Computed values

Crystal  Symmetry  System  Method  Remark  Result
WAl2  Cmcm  at 3 GPa  DFT-r2SCAN  -  volume 15 Å³ per atom
Cu<sub>2</sub>C  Fm-3m, cubic  -  MS2  -  formation energy 1.0 eV per atom
ScPd<sub>5</sub>Sb  P4/mmm, tetragonal  -  DFT-r2SCAN  -  formation energy -0.7 eV per atom
Na2YBiTe4  P2/m  -  DFT-PBEsol  -  lowest optical phonon at the zone centre (negative if imaginary) 34.76 cm⁻¹; mean electronic relative permittivity 10.09; long-wavelength refractive index (mean over directions) 3.176
SrCa<sub>2</sub>As<sub>2</sub>  P-3m1, trigonal  -  DD-r2SCANH  -  calculated band gap 2.5 eV
Pb<sub>3</sub>ZrTi<sub>2</sub>O<sub>9</sub>  P4mm, tetragonal  -  r2SCAN+rVV10  doubtful: it relaxed to a cell whose proportions differ from the given one's by over 8%  formation energy -2.6 eV per atom
HfZr2TiN4  Pmm2  -  DFT-HSE06  -  density of states within about 0.2 eV of the Fermi level 0.208 states/eV per atom
VCo3Te4  P-43m  -  PET-OMat-S (machine-learned potential)  -  formation energy -0.1 eV per atom
Fe<sub>5</sub>Ni  P4/mmm, tetragonal  -3% axial strain in the [001] direction  DFT-r2SCAN  not the ground state; without LO-TO splitting  highest zone-center phonon 307 cm⁻¹
Mg<sub>6</sub>AlSn  Amm2, orthorhombic  -  PET-MAD-S 1.6 (machine-learned potential)  -  volume 22 Å³ per atom
Li<sub>2</sub>ZnPbO<sub>4</sub>  I-42m, tetragonal  -  SevenNet-0 (machine-learned potential)  -  lowest optical phonon at the zone centre (negative if imaginary) 99.75 cm⁻¹
Rb<sub>2</sub>AgAlBr<sub>6</sub>  Fm-3m, cubic  -  HISS  -  calculated band gap 3.0 eV
wurtzite InSb  -  applied [0001]–[1-100] shear of +1.5%  SevenNet-0 (machine-learned potential)  -  lowest optical phonon at the zone centre (negative if imaginary) 37.25 cm⁻¹
BeHgMg<sub>2</sub>Te<sub>4</sub>  R3m, rhombohedral  -  DFT-PBEsol  -  electron effective mass 0.10 electron masses
Sn<sub>2</sub>GePb<sub>5</sub>  Pm, monoclinic  (001) plane strained biaxially by +4.5%, remaining dimensions unchanged  DFT-HSE06  -  density of states within about 0.2 eV of the Fermi level 0.174 states/eV per atom; energy relative to the unstrained cell 35.42 meV/atom; mean in-plane stress, positive in tension 3.020 GPa
Be4Mg3Se2Te5  R3m  -  DFT-PBEsol  -  lowest optical phonon at the zone centre (negative if imaginary) 20.40 cm⁻¹